Calculated properties

| formula | space group | functional | real part of the relative permittivity at 633 nm | imaginary part of the relative permittivity at 633 nm |
|---|---|---|---|---|
| B2 CuTi | Pm-3m | r2SCAN | 1.9 | 14 |
| CoCaGe2 | Cmcm | r2SCAN | 2.7 | 11 |
| PtCoTe4 | C2/m | r2SCAN+rVV10 | 1.6 | 23 |
| MgCu8In3 | P3m1 | r2SCAN | -21 | 31 |
| TiNiZn3 | Pm-3m | r2SCAN | 1.8 | 15 |
| Ga3ZnNi3 | R-3m | r2SCAN | -3.2 | 8.7 |
| Ca2AgGe2Si | Fmmm | r2SCAN | 17 | 14 |
| Pt4Pd3W | I4/mmm | r2SCAN | -14 | 29 |
| AlPd2ScSr | I-4m2 | r2SCAN | -4.9 | 15 |
| MoTiAs4 | Cm | r2SCAN | 16 | 25 |
| Ca2PdSb2 | C2/m | r2SCAN+rVV10 | 6.0 | 12 |
| ScMg3Rh4 | R-3m | r2SCAN | -4.7 | 14 |
| Ga4Au3PdSr2 | P-4m2 | r2SCAN | -13 | 16 |
| Ca2Pd2Au | Immm | r2SCAN | -3.9 | 11 |
| Ti2Ir3Al2 | R-3m | r2SCAN | 11 | 20 |
| Zn3Pd4Ti | I4/mmm | r2SCAN | 6.6 | 35 |
| AgTi2ZrN | P4/mmm | r2SCAN | 1.1 | 20 |
| Nb5SiB2 | I4/mcm | r2SCAN | 4.6 | 22 |
| AlCu4Sc2La | R-3m | r2SCAN | -9.1 | 11 |
| Ca3Pd9B2Bi | P-3m1 | r2SCAN | -4.9 | 17 |
| Ga2NiMg | Cmcm | r2SCAN | 0.48 | 16 |
| Al8Pd4Y | I4/mmm | r2SCAN | -3.4 | 19 |
| AlAuHf4N2 | P-6m2 | r2SCAN | -1.6 | 18 |
| ZrSi2 | Fddd | r2SCAN | 5.3 | 24 |